Crystal, Case, Functional, Remark, Result
Cl_O defect in a-In-Ga-Zn-O with a cation ratio of In:Ga:Zn = 10:1:1, -, HISS, a learned potential made the glass; not checked against measurements; the sites that gave a value needn't be typical, "site-to-site spread (1σ) in the reaction energy of filling V_O from ½Cl2 (empty q = 0, filled q = +1, EF at the CBM) 1.26 eV; site-to-site spread (1σ) in the reaction energy of filling V_O from ½Cl2 (empty q = +2, filled q = +1, EF at the CBM) 0.33 eV"
α-cristobalite SiO2(101) with a single-silanol density of 4.9 nm⁻², "reaction O-Si(SiCl3)Cl2* + glycol → O-Si(SiCl3)Cl(OCH2CH2OH)* + HCl (co-reactant's ligand exchange; following O-H* + Si2Cl6 → O-Si(SiCl3)Cl2* + HCl; the grafted Si is bonded to one O of the surface; SiCl3 = trichlorosilyl), simulation cell of area 1.63 nm²", r2SCAN+rVV10, -, zero-point correction to the barrier height measured from the adsorbed reactants -0.12 eV; zero-point energy correction to the transition-state energy relative to the separated reactants -0.01 eV; ΔZPE of adsorption prior to reaction 0.11 eV; ZPE correction to the reaction energy from separated reactants to separated products -0.07 eV
breaking of the Si–N bond by two molecules of aqueous HF in a Si(NHSiH3)2(NH2)-NH2 cluster representing silicon nitride, "reactants plus 3 explicit H2O, preformed etchant complex conc. 1 M, associative mechanism", ωB97M-V/SMD//B3LYP-D4, this method missed its lab check, E_elec(PC) rel. to isolated reactants -187.0 kJ/mol
bare W(110) surface, "surface W atom (bonded to 10 W, and to Al of the adsorbate; level with the adsorbate-free surface's top heavy atom) beside intact adsorbed AlMe2(OiPr), surface coverage 0.88 nm⁻²", RPBE ΔSCF on r2SCAN+rVV10 geometries, "its lab check passed, but had no case like this; at best metastable, as a reacted form is lower", "W 4f7/2 binding energy (referenced to the Fermi level, calibrated to one measured line) 31.03 eV; ΔBE(W 4f7/2) vs. the substrate peak -0.36 eV"